Relaxed structures from a DFT study of these cases:
- an O vacancy with added SH near the interface of amorphous SiO2 on amorphous InGaZnO4
- an O vacancy near the interface of amorphous SiO2 on amorphous InGaZnO4

They can include metastable forms and reference structures, such as a clean host or a free molecule. Learned potentials proposed many of the starting structures, and made any amorphous part.

A periodic cell (Ga20HIn20O149SSi35Zn20, charge +2, net moment 1 μB), relaxed in r2SCAN:
246
Lattice="11 0 0 0 11 0 0 0 26.3236" pbc="T T T"
O 6.886 4.562 0.04
Si 9.321 10.102 0.106
O 4.731 10.296 0.088
O 7.627 9.993 0.177
O 9.78 0.569 0.448
O 6.721 1.911 0.428
Zn 0.473 5.804 0.538
O 1.554 7.494 0.505
Zn 8.845 2.158 0.584
O 4.636 3.782 0.588
Ga 6.271 0.172 0.714
O 2.159 2.519 0.72
O 2.074 10.425 0.813
In 5.402 5.828 0.935
O 9.576 6.043 0.991
O 6.647 7.493 1.152
O 10.006 9.062 1.178
In 8.641 7.583 1.879
Ga 0.917 8.761 1.862
Zn 3.009 3.898 1.956
O 9.066 3.293 2.128
In 1.893 1.03 2.177
O 1.093 4.772 2.165
O 6.037 10.821 2.482
Zn 4.601 9.415 2.643
O 4.29 5.452 2.685
Ga 10.707 3.662 2.814
O 2.706 8.487 2.813
O 5.988 2.894 3.15
O 10.973 7.526 3.082
O 0.712 10.27 3.154
O 0.469 2.072 3.311
O 3.5 10.965 3.326
O 3.144 2.567 3.438
Zn 7.85 2.563 3.388
O 8.15 8.566 3.643
Zn 3.658 7.033 3.737
Ga 5.548 4.558 3.772
Zn 0.834 5.957 3.832
Zn 7.444 10.332 3.775
O 7.003 5.685 3.889
In 5.033 1.247 3.987
O 8.547 0.907 4.13
Ga 2.248 9.86 4.125
O 5.117 8.282 4.234
O 10.378 4.598 4.447
In 10.623 0.645 4.587
Zn 6.836 7.467 4.816
In 9.961 8.232 4.762
O 2.403 6.18 4.956
Ga 2.522 2.212 5.146
O 6.24 10.947 5.246
In 8.415 4.988 5.317
O 1.692 0.574 5.409
O 4.762 4.604 5.441
O 7.312 3.21 5.542
O 2.591 9.057 5.7
O 8.616 6.989 5.847
O 10.133 9.985 5.753
O 4.212 1.879 5.904
Zn 5.069 9.412 5.896
O 0.207 7.142 6.13
In 7.931 1.234 6.236
O 10.109 1.909 6.236
Zn 10.86 3.704 6.222
O 1.852 3.576 6.268
Ga 3.141 4.971 6.254
Ga 1.944 7.543 6.504
Ga 5.666 3.532 6.694
O 6.207 8.011 6.864
O 9.47 4.809 7.245
In 2.021 10.523 7.26
O 3.173 6.433 7.411
O 6.164 1.86 7.497
Ga 9.97 6.686 7.451
O 4.25 10.169 7.51
O 6.551 4.954 7.642
Ga 4.53 0.997 7.652
Zn 9.909 9.941 7.663
O 7.923 10.677 7.778
O 4.008 3.934 7.906
Ga 7.442 8.838 7.943
Zn 5.316 6.599 7.958
Zn 10.443 1.722 8.231
O 1.65 8.643 8.206
O 2.769 1.279 8.279
O 9.178 8.195 8.268
O 0.298 0.001 8.428
O 8.573 2.248 8.373
Ga 2.433 3.064 8.48
Ga 7.961 4.021 8.507
O 0.371 6.205 8.745
O 0.605 3.265 8.812
Ga 7.035 1.229 9.132
In 2.275 6.991 9.405
O 4.39 7.614 9.436
O 5.136 0.678 9.578
Ga 10.791 4.723 9.614
O 6.821 8.905 9.686
In 4.772 9.618 9.677
O 6.682 3.18 9.795
Zn 4.947 4.081 9.837
O 8.945 4.924 9.83
Zn 0.954 9.656 9.957
O 3.201 3.091 10.286
O 6.195 5.855 10.559
O 7.724 0.569 10.726
O 3.376 5.658 10.675
O 2.872 10.141 10.719
In 3.191 1.151 10.929
In 8.414 9.545 10.869
O 10.367 10.279 10.902
Ga 7.965 5.973 10.994
O 1.397 8.017 11.126
Ga 4.762 6.796 11.194
O 0.447 4.947 11.357
Zn 2.325 4.279 11.542
O 9.018 7.361 11.549
O 9.622 2.406 11.587
In 7.559 2.506 11.597
Ga 10.579 0.846 11.847
O 1.249 1.637 11.963
O 4.742 8.486 12.022
O 5.626 2.327 12.236
In 0.157 6.884 12.37
Zn 10.472 3.782 12.612
In 2.687 8.947 12.713
O 7.577 9.412 12.807
S 7.673 4.72 12.893
O 3.555 1.006 13.051
O 4.489 5.867 13.198
O 9.889 0.043 13.468
Si 5.075 1.439 13.461
O 2.42 4.169 13.484
O 2.091 6.85 13.472
Zn 8.479 7.825 13.49
Ga 5.771 9.139 13.486
O 5.953 0.067 13.62
Zn 7.912 0.145 13.721
O 10.123 5.449 13.713
O 10.341 8.33 13.716
H 5.254 5.729 13.785
O 1.313 10.107 13.767
In 1.907 2.025 13.976
Si 3.015 5.615 13.987
O 10.827 2.686 14.203
Si 10.786 9.828 14.171
O 6.673 7.639 14.375
O 8.128 1.98 14.496
O 4.119 9.192 14.498
O 5.026 2.298 14.808
Si 9.57 2.446 15.165
Si 9.749 5.391 15.3
In 6.646 3.284 15.434
O 6.264 5.252 15.513
O 3.362 5.639 15.562
O 8.632 6.531 15.595
O 9.055 3.939 15.706
Si 6.989 6.67 15.655
O 10.324 9.936 15.739
O 2.115 2.077 15.963
Si 4.079 9.706 16.052
O 0.089 5.56 16.152
O 5.434 10.581 16.29
O 9.928 1.468 16.381
O 2.777 10.572 16.418
O 7.945 10.813 16.611
Si 9.57 10.925 16.764
O 6.582 7.389 17.027
Si 2.465 1.022 17.101
O 4.502 3.772 17.086
Si 3.586 5.12 17.078
O 4.176 8.483 17.09
Si 6.519 0.205 17.279
O 6.317 1.883 17.299
O 2.116 4.854 17.707
Si 0.601 5.436 17.683
Si 5.214 7.543 17.889
O 3.793 1.412 17.992
Si 4.926 2.53 18.019
O 4.427 6.139 18.015
O 1.287 0.919 18.191
O 0.579 6.943 18.276
O 10.012 10.641 18.275
O 10.587 4.474 18.499
O 6.36 10.716 18.8
Si 10.987 0.662 19.094
O 10.1 2 19.319
O 5.745 8.177 19.285
O 5.371 3.034 19.474
O 2.593 8.086 19.61
Si 1.143 7.364 19.726
Si 10.356 3.517 19.792
Si 5.816 9.678 19.934
O 3.146 4.019 20.422
O 4.283 9.97 20.365
O 0.42 0.024 20.494
O 0.155 8.391 20.488
O 1.322 6.002 20.568
O 0.687 3.477 20.692
Si 4.712 3.829 20.724
O 9.115 4.064 20.694
O 5.322 5.32 20.888
Si 3.32 8.782 20.892
Si 1.789 4.56 21.099
O 6.696 9.817 21.265
Si 0.626 9.687 21.364
O 4.083 7.613 21.718
O 2.174 9.469 21.791
O 4.931 2.979 22.069
Si 5.052 6.378 22.089
Si 8.818 3.946 22.285
O 6.504 6.962 22.428
O 7.518 3.031 22.534
O 1.952 4.704 22.688
O 10.807 9.829 22.72
Si 6.735 10.368 22.811
O 6.058 0.831 22.935
O 8.911 8.034 22.858
Si 6.1 2.428 23.04
O 10.159 3.397 22.995
O 8.554 5.398 23.012
O 8.316 10.598 23.119
Si 7.875 6.869 23.234
O 4.401 5.545 23.343
Si 9.426 9.474 23.425
O 6.062 9.349 23.844
Si 2.944 5.048 23.903
O 5.779 2.915 24.55
Si 10.568 3.425 24.568
O 2.376 6.336 24.722
O 0.738 2.341 24.816
O 2.981 3.684 24.79
O 7.591 6.908 24.842
O 9.701 9.429 25.007
O 2.987 0.915 25.135
O 2.83 9.086 25.069
O 10.904 4.918 25.16
O 9.124 3.164 25.308
Si 2.245 2.364 25.425
In 6.195 8.45 25.64
In 8.711 5.253 25.653
Si 2.758 7.575 25.698
Si 3.138 10.468 25.899
Si 5.947 3.234 26.125
O 4.311 7.291 26.184

A periodic cell (Ga20HIn20O149SSi35Zn20, charge +5, net moment 2 μB), relaxed in r2SCAN:
246
Lattice="11 0 0 0 11 0 0 0 26.3236" pbc="T T T"
Si 9.34 10.07 0.043
O 4.778 10.215 0.134
O 7.657 9.933 0.202
O 9.794 0.57 0.271
O 6.814 1.861 0.431
O 1.573 7.467 0.498
Zn 8.895 2.134 0.637
O 4.707 3.679 0.621
Ga 6.325 0.125 0.742
O 2.174 2.492 0.729
Zn 0.461 5.849 0.721
O 2.103 10.387 0.824
In 5.422 5.752 0.877
O 9.553 6.064 0.852
O 6.634 7.441 1.101
O 10.048 9.098 1.168
In 8.624 7.624 1.761
Ga 0.97 8.747 1.843
Zn 3.039 3.852 1.969
In 1.922 0.989 2.194
O 9.103 3.221 2.196
O 1.097 4.709 2.221
O 6.071 10.803 2.516
Zn 4.629 9.381 2.618
O 4.325 5.388 2.657
O 2.756 8.442 2.81
Ga 10.752 3.572 2.883
O 0.032 7.419 2.989
O 6.04 2.82 3.207
O 0.744 10.2 3.181
O 3.518 10.933 3.332
O 0.494 1.976 3.374
Zn 7.88 2.425 3.405
O 3.168 2.544 3.48
O 8.192 8.532 3.592
Zn 3.727 6.982 3.7
Ga 5.558 4.493 3.766
Zn 7.434 10.27 3.83
O 7.024 5.607 3.879
Zn 0.868 5.897 3.919
In 5.043 1.197 4.02
Ga 2.29 9.797 4.126
O 8.574 0.816 4.222
O 5.178 8.245 4.212
O 10.424 4.472 4.525
In 10.02 8.16 4.643
In 10.644 0.562 4.676
Zn 6.886 7.41 4.737
O 2.503 6.124 4.962
Ga 2.54 2.163 5.174
In 8.439 4.894 5.258
O 6.236 10.902 5.314
O 1.712 0.535 5.46
O 4.804 4.553 5.455
O 7.305 3.154 5.672
O 2.756 9.03 5.699
O 8.7 6.914 5.765
O 10.405 9.795 5.764
Zn 5.031 9.357 5.905
O 4.23 1.82 5.95
O 0.318 7.032 5.988
In 7.873 1.167 6.333
O 1.841 3.514 6.331
Zn 10.811 3.525 6.324
Ga 3.184 4.921 6.272
O 10.033 1.742 6.397
Ga 2.031 7.511 6.467
Ga 5.686 3.508 6.737
O 6.246 7.989 6.844
O 9.431 4.72 7.224
Ga 10.099 6.509 7.269
In 2.027 10.459 7.279
O 3.279 6.418 7.424
Zn 10.007 9.807 7.62
O 4.289 10.129 7.617
Ga 4.506 0.967 7.69
O 6.139 1.846 7.655
O 8.134 10.501 7.692
O 6.47 4.957 7.784
O 3.956 3.865 7.866
Zn 5.274 6.624 7.875
Ga 7.494 8.803 7.871
O 1.68 8.547 8.12
O 2.735 1.238 8.319
O 9.204 7.865 8.266
Zn 10.295 1.592 8.418
Ga 2.294 3.031 8.363
O 0.31 10.899 8.472
O 8.475 2.338 8.634
Ga 7.951 4.141 8.608
O 0.49 6.08 8.619
O 0.465 3.199 8.805
Ga 6.825 1.557 9.436
In 2.317 6.98 9.394
O 4.574 7.61 9.519
Ga 10.776 4.73 9.62
O 5.063 0.685 9.719
Zn 4.731 4.103 9.738
O 7.243 8.608 9.748
O 8.922 5.281 9.771
In 4.649 9.642 9.785
Ga 8.54 7.126 9.928
O 6.518 3.383 10.039
Zn 0.845 9.728 10.074
O 3.017 3.142 10.198
O 3.557 5.621 10.631
O 2.757 10.187 10.729
In 2.939 1.209 10.828
O 10.296 10.643 10.86
O 7.549 0.817 10.968
O 1.416 8.052 11.063
In 8.386 9.893 11.095
O 6.558 6.132 11.175
O 0.487 5.069 11.311
Ga 4.782 6.852 11.337
O 9.316 7.745 11.424
Zn 2.327 4.333 11.543
O 9.546 2.716 11.627
Ga 10.46 1.117 11.948
In 7.527 2.825 11.884
O 1.156 1.833 11.992
O 4.708 8.616 11.997
S 7.463 5.594 12.387
In 0.154 7.005 12.384
Zn 10.604 3.954 12.681
In 2.632 9.059 12.747
O 3.547 1.223 12.849
O 5.791 2.78 12.934
O 7.547 9.435 12.942
O 4.449 5.97 13.192
O 9.756 0.142 13.453
O 5.899 0.163 13.519
O 2.367 4.271 13.481
O 2.079 6.966 13.469
Zn 8.459 7.817 13.497
Ga 5.7 9.24 13.528
Si 4.973 1.501 13.557
O 10.085 5.594 13.664
O 10.334 8.457 13.742
O 1.241 10.317 13.672
H 5.213 5.712 13.777
Zn 7.819 0.205 13.986
In 1.874 2.051 14.003
Si 2.972 5.71 13.993
O 10.758 2.745 14.197
Si 10.736 9.974 14.152
O 8.037 2.181 14.441
O 6.431 7.81 14.507
O 3.998 9.358 14.451
O 6.331 5.234 14.938
O 4.673 2.027 15.042
Si 9.476 2.628 15.169
In 6.285 3.246 15.29
Si 9.703 5.553 15.251
O 8.525 6.685 15.414
Si 6.866 6.655 15.533
O 3.37 5.679 15.552
O 9.021 4.125 15.657
O 10.372 10.139 15.731
O 1.933 2.011 15.979
Si 4.034 9.717 16.057
O 0 5.754 16.156
O 5.414 10.555 16.262
O 9.783 1.644 16.393
O 7.903 10.894 16.405
O 2.749 10.546 16.529
Si 9.523 0.076 16.726
O 4.224 8.393 16.939
O 4.548 3.848 17.035
O 6.437 6.909 17.045
Si 2.38 1.016 17.144
Si 3.484 5.115 17.075
Si 6.505 0.222 17.215
O 6.263 1.886 17.26
O 1.998 4.737 17.584
Si 0.54 5.47 17.662
Si 5.131 7.436 17.868
O 3.707 1.509 17.98
Si 4.897 2.56 17.991
O 4.171 6.151 18.102
O 1.213 0.902 18.244
O 0.687 6.938 18.308
O 9.858 10.758 18.251
O 10.489 4.556 18.486
O 6.468 10.684 18.722
Si 10.879 0.703 19.118
O 5.754 8.166 19.172
O 10.04 2.072 19.335
O 5.36 3.061 19.438
O 2.67 8.168 19.589
Si 1.261 7.378 19.744
Si 10.279 3.594 19.78
Si 5.891 9.652 19.852
O 4.381 10.026 20.302
O 3.091 3.859 20.434
O 0.251 0.024 20.515
O 0.243 8.373 20.508
O 1.525 6.042 20.608
O 0.596 3.587 20.692
Si 4.673 3.814 20.699
O 9.052 4.123 20.73
O 5.158 5.353 20.816
Si 3.379 8.889 20.865
Si 1.798 4.542 21.104
O 6.777 9.73 21.188
Si 0.646 9.708 21.354
O 4.128 7.724 21.727
O 2.226 9.627 21.716
Si 5.015 6.413 22.031
O 4.977 3.011 22.058
Si 8.806 3.933 22.311
O 6.535 6.858 22.312
O 7.54 3.011 22.631
O 1.941 4.611 22.715
Si 6.78 10.318 22.722
O 6.089 0.78 22.793
O 8.929 7.988 22.795
O 10.873 9.76 22.751
Si 6.101 2.363 23.01
O 10.149 3.326 22.998
O 8.587 5.364 23.136
O 8.356 10.557 23.072
Si 7.858 6.867 23.181
O 4.381 5.592 23.312
Si 9.454 9.421 23.382
O 6.098 9.319 23.777
Si 2.962 5.027 23.886
Si 10.724 3.341 24.49
O 5.754 2.74 24.554
O 0.884 2.279 24.73
O 2.324 6.295 24.702
O 3.058 3.691 24.824
O 7.526 6.943 24.781
O 9.675 9.327 24.977
O 0.022 4.858 25.141
O 2.865 9.052 25.077
O 3.102 0.888 25.189
Si 2.359 2.338 25.436
O 9.406 3.266 25.472
In 8.661 5.307 25.523
In 6.146 8.442 25.592
Si 2.759 7.527 25.672
Si 3.184 10.421 25.919
Si 5.981 3.142 26.096
O 4.311 7.205 26.134
O 6.909 4.492 26.242

A periodic cell (Ga20HIn20O149SSi35Zn20, charge +5), relaxed in r2SCAN:
246
Lattice="11 0 0 0 11 0 0 0 26.3236" pbc="T T T"
Si 9.4 10.017 0.13
O 7.732 9.981 0.237
O 4.709 10.154 0.215
O 6.769 1.798 0.426
Zn 8.817 2.031 0.485
Zn 0.491 5.67 0.531
O 1.649 7.307 0.516
O 9.971 0.474 0.619
Ga 6.282 0.063 0.742
O 2.006 2.314 0.71
O 4.647 3.583 0.653
O 1.966 10.201 0.751
In 5.428 5.703 0.955
O 9.578 5.899 0.992
O 6.632 7.432 1.142
O 10.083 8.925 1.129
In 0.89 0.754 1.624
In 8.63 7.502 1.76
Ga 1.041 8.58 1.837
Zn 2.972 3.585 1.935
O 9.144 3.117 2.058
O 1.119 4.634 2.177
O 6.095 10.81 2.529
Zn 4.571 9.473 2.632
O 4.277 5.431 2.665
Ga 10.728 3.57 2.824
O 2.733 8.502 2.839
O 0.087 7.362 3.019
O 0.63 10.173 3.135
Zn 7.897 2.332 3.218
O 0.506 1.963 3.302
O 6.102 2.821 3.26
O 3.54 0.01 3.384
O 8.209 8.508 3.564
O 3.428 2.925 3.708
Zn 3.713 7.024 3.684
Ga 5.367 4.421 3.797
O 6.907 5.552 3.832
Zn 0.957 5.824 3.799
Zn 7.43 10.238 3.83
In 5.047 1.226 4.023
Ga 2.24 9.966 4.082
O 8.571 0.811 4.2
O 5.157 8.283 4.21
O 10.372 4.44 4.479
Zn 6.833 7.373 4.636
In 10.046 8.16 4.595
In 10.637 0.61 4.694
O 2.465 6.182 4.981
Ga 2.582 2.21 5.143
In 8.352 4.822 5.131
O 6.234 10.913 5.323
O 1.706 0.617 5.451
O 4.821 4.698 5.556
O 8.655 6.865 5.656
O 2.654 9.089 5.678
O 10.509 9.782 5.708
O 7.248 3.171 5.808
Zn 5.012 9.37 5.889
O 4.26 1.873 6.02
O 0.256 7.027 6.081
In 7.807 1.173 6.301
Zn 10.789 3.562 6.28
Ga 3.14 4.954 6.268
O 9.979 1.793 6.382
O 1.818 3.532 6.357
Ga 1.971 7.553 6.456
Ga 5.625 3.52 6.79
O 6.191 7.985 6.846
Ga 9.868 6.514 7.12
O 9.338 4.718 7.195
In 2.05 10.487 7.255
O 3.128 6.418 7.486
Zn 10.035 9.814 7.534
O 4.289 10.153 7.64
O 8.209 10.484 7.554
Ga 4.521 0.987 7.711
O 6.149 1.847 7.763
O 3.925 3.897 7.896
O 6.402 4.963 7.888
Zn 5.24 6.634 7.897
Ga 7.383 8.876 7.88
O 9.053 7.882 8.246
O 1.624 8.578 8.186
O 2.757 1.247 8.371
Zn 10.252 1.589 8.359
Ga 2.292 3.036 8.365
O 0.32 10.939 8.394
Ga 7.953 4.156 8.554
O 8.476 2.358 8.761
O 0.461 3.196 8.798
O 0.081 6.208 8.969
In 2.261 7.003 9.436
Ga 6.787 1.633 9.574
O 4.543 7.6 9.554
O 6.864 9.182 9.628
Zn 4.707 4.166 9.734
Ga 9.477 6.892 9.778
In 4.757 9.663 9.799
O 5.067 0.758 9.855
Ga 10.707 4.476 9.859
O 8.89 5.095 9.93
Zn 0.915 9.784 10.01
O 6.479 3.453 10.108
O 2.985 3.193 10.22
O 3.518 5.652 10.672
O 10.278 10.674 10.721
In 3.037 1.239 10.801
In 8.371 9.921 10.811
O 2.783 10.214 10.767
O 7.701 1.002 11.15
O 1.416 8.085 11.125
O 9.349 7.774 11.317
O 0.541 5.115 11.393
Ga 4.699 6.914 11.369
O 9.741 2.938 11.583
Zn 2.405 4.34 11.639
O 6.347 6.005 11.744
Ga 10.435 1.193 11.756
In 7.695 3.142 11.8
O 1.171 1.75 11.956
O 4.688 8.664 12.031
In 0.166 7.037 12.464
O 7.463 9.538 12.646
O 3.599 1.494 12.838
S 7.418 5.737 12.816
In 2.634 9.111 12.751
O 5.971 2.946 12.947
Zn 10.909 3.996 12.889
O 9.79 0.245 13.304
Zn 7.806 0.457 13.297
O 4.235 6.143 13.267
Zn 8.449 8.034 13.281
O 5.867 0.307 13.444
Si 5.042 1.712 13.532
O 2.154 4.46 13.539
Ga 5.708 9.41 13.476
O 10.066 5.626 13.729
H 5.01 5.765 13.71
O 1.95 7.159 13.674
O 10.28 8.576 13.666
O 1.244 10.415 13.724
In 1.767 1.653 13.989
Si 2.802 5.837 14.109
Si 10.681 10.087 14.091
O 10.817 2.717 14.302
O 8.123 2.162 14.381
O 6.656 5.482 14.404
O 4.031 9.48 14.444
O 6.66 8.118 14.554
O 4.827 2.215 15.041
Si 9.497 2.596 15.2
In 6.52 3.288 15.267
Si 9.719 5.543 15.317
Si 7.024 6.87 15.466
O 8.925 4.114 15.633
O 3.339 5.729 15.622
O 8.629 6.722 15.619
O 10.322 10.243 15.651
O 2.071 2.006 15.906
Si 4.083 9.783 16.068
O 0.058 5.574 16.171
O 5.441 10.637 16.292
O 9.734 1.673 16.477
O 2.791 10.572 16.591
O 7.934 10.831 16.643
Si 9.53 0.08 16.78
O 6.284 6.7 16.848
O 4.276 8.407 16.868
O 4.684 3.949 17.029
Si 2.464 1.081 17.147
Si 3.514 5.122 17.122
Si 6.525 0.26 17.297
O 6.362 1.941 17.271
O 2.061 4.653 17.638
Si 0.578 5.339 17.7
Si 5.133 7.424 17.809
O 3.797 1.6 17.941
Si 5.002 2.635 17.976
O 1.293 1.066 18.239
O 4.149 6.193 18.151
O 10.075 10.681 18.223
O 0.656 6.825 18.316
O 10.527 4.4 18.477
O 6.353 10.77 18.815
O 5.877 8.177 19.029
Si 0.005 0.677 19.121
O 10.043 1.951 19.399
O 5.431 3.104 19.438
O 2.632 7.998 19.637
Si 10.329 3.479 19.81
Si 1.183 7.285 19.771
Si 5.863 9.614 19.858
O 4.326 9.849 20.283
O 3.182 4.017 20.394
O 0.194 8.346 20.479
O 0.479 10.975 20.47
O 0.705 3.434 20.636
Si 4.745 3.826 20.718
O 9.114 4.072 20.717
O 1.337 5.957 20.668
O 5.375 5.303 20.916
Si 3.363 8.711 20.903
Si 1.811 4.484 21.103
O 6.706 9.657 21.225
Si 0.679 9.643 21.344
O 4.151 7.574 21.753
O 2.226 9.43 21.785
O 4.944 2.936 22.042
Si 5.088 6.321 22.143
Si 8.824 3.896 22.301
O 7.519 2.998 22.566
O 6.53 6.892 22.551
O 1.981 4.5 22.7
O 10.853 9.793 22.695
Si 6.757 10.289 22.75
O 6.075 0.753 22.799
O 8.965 7.981 22.918
Si 6.1 2.341 23.003
O 10.181 3.314 22.958
O 8.337 10.54 23.041
O 8.598 5.328 23.101
Si 7.934 6.815 23.299
O 4.409 5.441 23.355
Si 9.469 9.458 23.394
Si 2.961 4.905 23.901
O 6.102 9.35 23.88
O 5.749 2.73 24.547
Si 10.597 3.289 24.521
O 2.361 6.198 24.69
O 0.751 2.176 24.754
O 2.993 3.561 24.841
O 7.681 6.865 24.915
O 9.777 9.539 24.977
O 2.901 8.935 25.068
O 3 0.769 25.181
O 9.142 3 25.243
O 10.923 4.751 25.184
Si 2.243 2.224 25.407
In 8.729 5.107 25.628
In 6.183 8.328 25.603
Si 2.809 7.409 25.663
Si 3.137 10.312 25.921
Si 5.932 3.096 26.108
O 4.37 7.107 26.104
O 6.86 4.444 26.304

A periodic cell (Ga20HIn20O149SSi35Zn20, charge +6, net moment 1 μB), relaxed in r2SCAN:
246
Lattice="11 0 0 0 11 0 0 0 26.3236" pbc="T T T"
O 6.905 4.506 0.029
Si 9.41 10.047 0.113
O 7.738 10.047 0.222
O 4.655 10.244 0.34
Zn 8.859 2.047 0.377
O 6.802 1.872 0.458
Zn 0.535 5.715 0.476
O 1.66 7.367 0.528
O 9.997 0.504 0.585
Ga 6.293 0.126 0.721
O 1.983 2.4 0.7
O 4.697 3.639 0.706
O 1.913 10.272 0.749
In 5.476 5.787 0.957
O 9.633 5.903 1.024
O 6.762 7.451 1.13
O 10.089 8.97 1.129
In 0.887 0.853 1.638
Ga 0.984 8.656 1.814
Zn 2.994 3.66 1.899
In 8.739 7.505 1.879
O 9.273 3.044 1.998
O 1.16 4.727 2.172
Zn 4.517 9.59 2.51
O 6.125 10.955 2.522
O 4.362 5.531 2.688
Ga 10.771 3.661 2.818
O 2.655 8.583 2.818
Zn 7.976 2.393 3.143
O 10.977 7.477 3.057
O 0.579 10.296 3.141
O 3.498 0.097 3.325
O 0.642 2.103 3.391
O 3.521 2.978 3.643
Zn 3.702 7.14 3.633
O 8.223 8.583 3.636
O 6.295 2.93 3.729
Ga 5.442 4.568 3.837
Zn 0.912 5.948 3.762
Zn 7.415 10.308 3.832
O 6.975 5.688 3.926
In 5.048 1.274 3.954
O 5.137 8.418 4.106
Ga 2.213 10.038 4.056
O 8.567 0.897 4.252
O 10.324 4.529 4.446
In 10.641 0.675 4.677
Zn 6.803 7.521 4.698
In 10.025 8.24 4.742
O 2.454 6.26 4.905
Ga 2.496 2.254 4.966
In 8.383 5.033 5.28
O 6.225 10.995 5.296
O 1.708 0.652 5.417
O 4.833 4.759 5.586
O 2.611 9.135 5.635
Zn 4.976 9.449 5.823
O 10.593 9.883 5.812
O 8.669 7.044 5.88
O 4.182 1.881 5.957
O 0.264 7.076 6.099
Zn 10.835 3.639 6.228
Ga 3.105 5.034 6.168
In 7.825 1.224 6.338
O 1.859 3.582 6.279
O 10.01 1.857 6.361
O 7.227 3.552 6.437
Ga 1.973 7.609 6.445
Ga 5.347 3.277 6.628
O 6.128 8.034 6.749
O 9.463 4.774 7.186
In 1.91 10.49 7.213
O 3.156 6.449 7.415
Ga 10.04 6.591 7.376
O 8.104 10.405 7.533
O 6.055 1.662 7.607
O 4.199 10.06 7.588
Zn 9.95 10.078 7.579
Ga 4.408 0.867 7.675
Ga 7.414 8.744 7.827
O 4.01 3.89 7.888
Zn 5.139 6.733 7.851
O 1.604 8.611 8.189
O 2.675 1.236 8.277
Ga 2.308 3.043 8.313
Ga 7.918 3.969 8.258
Zn 10.313 1.698 8.372
O 6.697 5.62 8.421
O 8.416 2.145 8.539
O 8.897 7.673 8.511
O 0.287 10.996 8.528
O 0.488 3.241 8.759
O 0.363 6.141 8.759
Ga 6.707 1.467 9.356
In 2.242 6.972 9.407
Ga 7.924 6.437 9.52
O 4.399 7.577 9.567
O 6.84 8.918 9.648
O 4.949 0.674 9.723
Ga 10.728 4.681 9.655
Zn 4.694 4.095 9.768
O 8.861 4.812 9.79
In 4.7 9.597 9.755
O 6.45 3.307 9.879
Zn 0.853 9.637 10.007
O 2.972 3.108 10.163
O 3.536 5.558 10.677
In 2.967 1.153 10.776
O 2.754 10.114 10.768
O 7.501 0.789 10.889
In 8.213 9.85 10.913
O 10.205 10.393 10.869
O 1.349 7.98 11.136
O 6.614 6.27 11.23
O 0.473 4.984 11.363
Ga 4.694 6.829 11.364
O 8.869 6.956 11.446
O 9.593 2.599 11.601
In 7.591 2.806 11.599
Zn 2.327 4.252 11.556
Ga 10.485 0.963 11.835
O 1.166 1.68 11.959
O 4.75 8.569 12.048
S 7.8 6.226 12.26
In 0.282 6.845 12.52
Zn 10.593 3.852 12.692
In 2.68 9.048 12.747
O 3.645 1.389 12.776
O 5.984 2.846 12.812
O 7.607 9.406 12.884
O 4.533 5.924 13.202
O 5.941 0.201 13.405
O 9.838 0.156 13.43
Si 5.101 1.614 13.459
O 2.413 4.251 13.492
O 2.178 6.936 13.521
Ga 5.747 9.268 13.532
O 10.348 8.465 13.554
Zn 7.862 0.315 13.735
O 10.044 5.535 13.689
O 1.309 10.275 13.741
H 5.316 5.638 13.761
In 1.928 2.015 13.962
Si 3.067 5.657 14.023
Si 10.779 9.96 14.097
O 10.835 2.747 14.231
Zn 8.549 8.277 14.204
O 8.117 2.118 14.493
O 4.082 9.368 14.466
O 6.612 7.925 14.674
O 6.447 5.256 14.873
O 4.852 2.127 14.953
Si 9.56 2.544 15.196
Si 9.74 5.466 15.3
In 6.46 3.269 15.372
O 8.604 6.644 15.55
O 3.481 5.653 15.571
Si 6.922 6.62 15.61
O 10.204 9.933 15.63
O 9.056 4.038 15.716
O 2.102 2.009 15.924
O 0.084 5.671 16.124
Si 4.125 9.729 16.081
O 9.932 1.494 16.341
O 5.479 10.609 16.268
O 2.825 10.538 16.547
O 7.952 10.838 16.581
Si 9.571 10.96 16.738
O 4.343 8.399 16.945
Si 2.497 1.035 17.125
O 4.67 3.871 17.064
Si 3.564 5.102 17.106
O 6.462 6.808 17.112
Si 6.541 0.23 17.296
O 6.36 1.907 17.302
O 2.076 4.698 17.572
Si 0.608 5.405 17.655
Si 5.178 7.425 17.926
O 3.82 1.52 17.964
Si 4.995 2.585 18.034
O 4.188 6.164 18.145
O 1.319 0.982 18.204
O 10.084 10.632 18.205
O 0.698 6.881 18.292
O 10.56 4.456 18.427
O 6.4 10.714 18.805
Si 0.012 0.67 19.077
O 5.809 8.167 19.212
O 10.087 1.984 19.278
O 5.423 3.08 19.486
O 2.654 8.066 19.633
Si 10.35 3.505 19.738
Si 1.209 7.334 19.756
Si 5.857 9.649 19.926
O 4.325 9.947 20.336
O 3.177 4.032 20.403
O 0.436 0.018 20.465
O 0.205 8.383 20.467
O 0.7 3.482 20.611
O 9.106 4.049 20.637
O 1.365 6.003 20.649
Si 4.738 3.857 20.738
O 5.358 5.345 20.909
Si 3.361 8.783 20.913
Si 1.807 4.525 21.097
Si 0.665 9.687 21.335
O 6.705 9.739 21.287
O 4.132 7.634 21.764
O 2.21 9.49 21.786
O 4.937 3.001 22.084
Si 5.076 6.379 22.127
Si 8.83 3.932 22.227
O 7.526 3.042 22.544
O 6.515 6.963 22.534
O 1.978 4.561 22.702
O 10.84 9.845 22.688
Si 6.752 10.361 22.808
O 6.068 0.821 22.866
O 10.191 3.371 22.903
O 8.946 8.045 22.869
Si 6.112 2.413 23.021
O 8.614 5.386 22.969
O 8.331 10.605 23.109
Si 7.947 6.846 23.224
O 4.414 5.501 23.351
Si 9.463 9.499 23.388
Si 2.971 4.963 23.897
O 6.083 9.432 23.947
Si 10.605 3.368 24.462
O 5.789 2.824 24.571
O 0.754 2.254 24.725
O 2.4 6.248 24.727
O 3.011 3.621 24.849
O 7.72 6.866 24.852
O 9.776 9.519 24.977
O 10.93 4.83 25.132
O 2.919 9 25.099
O 2.998 0.832 25.201
O 9.147 3.088 25.19
Si 2.238 2.29 25.394
In 8.762 5.18 25.634
In 6.303 8.339 25.602
Si 2.841 7.473 25.688
Si 3.114 10.38 25.951
Si 5.969 3.17 26.128
O 4.408 7.197 26.147
